Calculated properties

VSi2 (P6_222, no. 180), nitrogen trapped by the silicon vacancy, N next to 1 Si and 3 V, including the vacancy's formation, N taken from N2 gas, removed Si referred to the pure element by PBEsol on rescaled r²SCAN geometries (remark: not checked against measurements) => solution energy (without zero-point energy) 2.58 eV, solution energy (with zero-point energy from r2SCAN) 2.59 eV
e + LaCl3(THF) → LaCl3⁻ + THF (dissociative attachment, gas phase), thf: tetrahydrofuran by B2GP-PLYP-D3(BJ)//ωB97X-D3(BJ) (remark: not checked against measurements) => thermochemical threshold energy at 0 K 0.03 eV
Si2Cl6 on Si-terminated IrSi(011) (cell axes b < a < c) pre-covered with 19.1 Ir/nm², 1.57 nm² cell by rev-vdW-DF2 (remark: the surface itself rearranges) => shortest bond from adsorbate Cl to surface Ir 2.55 Å, longest Cl-Si bond length within the adsorbate 2.09 Å, Si-Si bond length within the adsorbate 2.36 Å
α-quartz GeO2 (P3_121, no. 152), yttrium replacing germanium, charge +2, spin 3/2, about C1 symmetry, nucleus: O with 2 Ge at 1.75 to 1.76 Å, 5.41 Å from the atom with the most spin by PBEsol on HSE06 geometries (remark: a lower, rearranged state exists; a state with opposed spins is lower; the ground state is unsure) => isotropic ¹⁷O hyperfine coupling a -4.97 MHz, axial ¹⁷O hyperfine coupling b (A∥ = a + 2b) -2.50 MHz, quadrupole coupling eQVzz/h of ¹⁷O -6.79 MHz, net spin on the atom (in its Voronoi cell) 0.046 electrons
reconstructed a-SiO2 surface with OH, further modified with 1.4 HCl per nm², recoil ejection of H2O from the surface, kick along the outward normal to the group H2O as a whole, which has no covalent bonds to the surface and whose O lies 2.30 Å below the highest atom, 1.45 nm² cell at 0 K, one trajectory after a recoil of 1.096 eV by r²SCAN molecular dynamics (remark: may be off, as the trajectory didn't conserve energy well; a learned potential made the glass) => kinetic energy of the H2O along the normal (at 128.91 fs) 0.37 eV, kinetic energy of the H2O along the normal (at 155.91 fs) 0.32 eV
gaseous P(NH2)(OtBu)2, name: aminobis(tert-butoxy)phosphine by G0W0@ωB97X-D3(BJ)//ωB97X-D3(BJ) => binding energy of occupied level 13 (counted from the highest, with levels of like energy grouped) 15.4 eV, binding energy of occupied level 14 (counted from the highest, with levels of like energy grouped) 15.7 eV, binding energy of occupied level 15 (counted from the highest, with levels of like energy grouped) 16.1 eV, binding energy of occupied level 16 (counted from the highest, with levels of like energy grouped) 16.8 eV, binding energy of occupied level 17 (counted from the highest, with levels of like energy grouped) 17.5 eV, binding energy of occupied level 18 (counted from the highest, with levels of like energy grouped) 18.6 eV
atomic I adsorbed on Ni/Si-terminated NiSi(111) precovered with 1.9 dmap per nm², 1.54 nm² cell, dmap: 1-dimethylamino-2-propoxide by optB88-vdW//rev-vdW-DF2 (remark: the same calculation in rev-vdW-DF2 missed its lab check on clean surfaces; the layer has a lower arrangement that the search missed) => adsorption energy (negative if bound) -3.01 eV
reaction AlH3(N(CH3)3)* → AlH2(N(CH3)3)* + H* on Al/Ni-terminated NiAl(110) precovered with 3.2 PF3 per nm², 0.94 nm² cell by rev-vdW-DF2 (remark: this method missed its lab check on clean surfaces' barriers) => activation barrier from the adsorbed reactant 0.01 eV, energy of the transition state relative to the gas-phase reactant -2.06 eV, energy of the transition state less that on the clean surface, both relative to the gas -0.21 eV
InAl3P4 (P-43m, no. 215), silicon interstitial, an ordered alloy by DD-RSH-CAM (remark: a lower state may be missing; the guest may have taken a host atom's site; this method missed its lab check) => transition level above valence band (+4/+2) 0.70 eV, transition level below conduction band (+4/+2) 1.84 eV, transition level above valence band (+2/0) 1.36 eV, transition level below conduction band (+2/0) 1.19 eV
interstitial hydrogen in amorphous indium gallium zinc oxide (In:Ga:Zn = 5:1:3), 168-atom sample no. 3, Fermi level at the conduction band minimum, against ½H2 by HISS (remark: a learned potential made the glass; not checked against measurements; includes a lasting rearrangement of the glass) => formation energy at the most stable site (charge -1, as a hydroxyl beside two trapped electrons) 0.57 eV
gas-phase proton-transfer reaction Ti(CH3)(NH2)Cl2 + NH3 → Ti(CH3)(NH2)2Cl + HCl by ωB97X-D3(BJ) => activation entropy at 298 K and 1 bar (from separated reactants, singlet path) -145.0 J/(mol K), zero-point contribution to the activation enthalpy (from separated reactants, singlet path) -8.6 kJ/mol
interstitial H in the near-interface region of the HfO2/In-terminated InAs(001) system, 6.2 Å into the InAs from interface 1, the upper cation-terminated (001) face of InAs against HfO2, bonded to 1 As at charge +1, bonded to 1 In at charge -1 by TASK (remark: one site in one model; shallow levels aren't counted) => stable charge across the gap of InAs 1 e